Computed values

cyclic CCCH2CHCHCHCH2CH adsorbed on the Rh(111) surface by r2SCAN+rVV10//rev-vdW-DF2 (remark: the same calculation in rev-vdW-DF2 missed its lab check; the slab's lower magnetic state isn't used) => reaction energy of formation from gaseous CH4 and gaseous H2 7.86 eV
F_i in a-InGaZnO4, site where it relaxes to a fluoride ion in charge state -1, d(F–Zn) = 1.96, 2.38 Å, d(F–In) = 2.11 Å, E_F = E_CBM, μ_F = ½E(F2) by hybrid DFT (HSE06) (remark: a learned potential made the glass; not checked against measurements; one site in one model) => energy required to form the defect in charge state -1 -2.97 eV
oxygen adatom on oxygen-precovered ruthenium (0001) (11.8 × 10¹⁴ preadsorbed atoms/cm²), 1.02 nm² of surface per periodic cell by optB88-vdW//rev-vdW-DF2 (remark: the same calculation in rev-vdW-DF2 missed its lab check on clean surfaces) => reaction energy of formation from gaseous H2O and gaseous H2 0.54 eV, adsorption energy relative to that on the clean surface (positive = destabilized) 1.22 eV
BCl2 adsorbed on the Ir(111) surface by optB88-vdW//rev-vdW-DF2 (remark: the same calculation in rev-vdW-DF2 missed its lab check) => formation energy referenced to gas-phase HCl, BH3 and H2 -3.18 eV
CH2CCH adsorbed on the Mo(321) surface by optB88-vdW//rev-vdW-DF2 (remark: the same calculation in rev-vdW-DF2 missed its lab check) => reaction energy of formation from gaseous CH4 and gaseous H2 1.79 eV